Task: estimate the HSE06 result for the In_Si–Au_Si complex in diamond cubic silicon (space group Fd-3m) (charge 0, spin 1, about C3v symmetry, nucleus: Si with 3 Si at 2.34 to 2.36 Å and 1 Au at 2.40 Å, 2.4 Å from the atom with the most spin, mean of 3 alike) (remark: the ground state is unsure; the isotropic part lacks core polarization).
Answer: ²⁹Si HFC A_xx (principal value of smallest magnitude) -21.5 MHz, intermediate-magnitude principal value of the ²⁹Si hyperfine tensor -21.9 MHz and largest-magnitude principal component of A(²⁹Si) -67.0 MHz

Q: What does r²SCAN+rVV10 give for one Br atom on free-standing graphene with a four-atom hole (one C and its three neighbours) (landing-site geometry) (remark: within the noise)?
A: The guest harmonic frequency ω (mode 2 in descending order, sheet held rigid) is 90 cm⁻¹ and the 3rd highest harmonic normal-mode frequency of the guest with all host atoms frozen is 68 cm⁻¹.

Q: What does PBEsol on HSE06 geometries give for a Cu_Y center in cubic yttrium(III) oxide (-1 charge state, spin-1/2, at the Y site with 6 O neighbors at an average distance of 2.28 Å, near-C1 symmetry)?
A: The total copper spin population is 0.57 electrons, the total oxygen spin population is 0.41 electrons and the total yttrium spin population is 0.02 electrons.

Q: What does RPBE//rev-vdW-DF2 give for the reaction Al(N(CH3)2)2(Cp)* → Al(N(CH3)2)(Cp)* + N(CH3)2* on Al/Cu-terminated θ-CuAl2(101) (remark: this method puts whole depositions too far uphill; the surface itself rearranges)?
A: The ΔE_r (each adsorbed species calculated separately) is -0.50 eV.

Q: What does RPBE//rev-vdW-DF2 give for CHCCHC* → 2 CHC* on Ir(100)?
A: The activation energy from the adsorbed reactant is 1.36 eV.

Task: estimate the rev-vdW-DF2 result for the band of the O-C stretch of CH3 bonded to O (the 3rd highest in wavenumber of 3 such; one mode per cell) at the reacting site before the step O-Hf(OMe)3* → O-HfH(OMe)2* + H2C=O (earlier: Hf(OMe)4 monomer binds at O-H and loses OMe as MeOH) on alpha-cristobalite SiO2 (101) surface carrying 4.9 × 10¹⁴ single silanols/cm² (1.6 nm² per periodic cell).
Answer: mean length of the bonds involved in the stretch 1.431 Å

Q: What does r²SCAN+rVV10//rev-vdW-DF2 give for the reaction CH3OH* → CH2OH* + H* on Mo(110) precovered with 7.1 CO per nm² (1.12 nm² cell) (remark: the same calculation in rev-vdW-DF2 missed its lab check on clean surfaces' barriers; any barrier to entering the layer is left out)?
A: The transition-state energy referenced to the vapour-phase reactant is -0.56 eV.

Q: What does PBEsol ΔSCF on r²SCAN+rVV10 geometries give for a C atom (in C2H8NSi; bonded to 3 H and N; one of 2 alike) of reacted SiH3(NMe2) (split into C2H8NSi (on N and Si) and H (on Si)) on bare (0001) β-Si3N4 (coverage = 0.67/nm2) (remark: its lab check passed, but had no case like this; the surface is metastable, as it has a lower form; other products may be lower)?
A: The BE(C 1s) relative to E_vac of the surface prior to adsorption (single-line experimental calibration) is 291.75 eV.